First-principles data

O$_{4}$Sn$_{3}$Zn (space group Amm2, #38), freestanding sheet, layer count 1
functional: HISS
calculated band gap: 3.77 eV

ZrNbFe4 (space group F-43m)
functional: DFT-r2SCAN
calculated band gap: 0.00 eV

Ba$_{2}$Ca$_{7}$ (space group P$\bar{3}$1m, #162), (0001) facet, film thickness 9.7 Å
functional: optB88-vdW
calculated band gap: 0.00 eV

PuGe3 (space group Pm-3m), (111) surface, 4.8 Å film
functional: DFT-r2SCAN
remark: not the ground state
calculated band gap: 0.00 eV

wurtzite CdO (space group P63mc), (11-20) surface, 14.5 Å film
functional: DFT-HSE06
calculated band gap: 1.48 eV
experiment: bulk CdO (phase not stated): optical gap 2.1 eV (table mostly from optical gaps)

Ba$_{2}$O$_{8}$Sr$_{4}$Ti (space group I4/mmm, #139)
functional: HSEsol
calculated band gap: 3.87 eV

AgAuCl$_{4}$ (space group C2/c, #15)
functional: HISS+SOC
calculated band gap: 2.82 eV

CuTa (space group P4/nmm, #129), (001) facet, film thickness 15.1 Å
functional: HSE03
calculated band gap: 0.00 eV

Fe$_{4}$RuZr$_{5}$ (space group P4/mmm, #123), (110) facet, film thickness 8.9 Å
functional: MS0
calculated band gap: 0.00 eV

NiO$_{2}$Pt (space group R$\bar{3}$m, #166)
functional: PBEsol+DMFT
remark: not the ground state
calculated band gap: 0.00 eV

SnGeS2SeTe (space group P1)
functional: r²SCAN+D3(BJ)
calculated band gap: 0.00 eV

Ge$_{2}$MoPt$_{2}$Si (space group Pmc2$_{1}$, #26)
functional: r²SCAN+rVV10+SOC
calculated band gap: 0.00 eV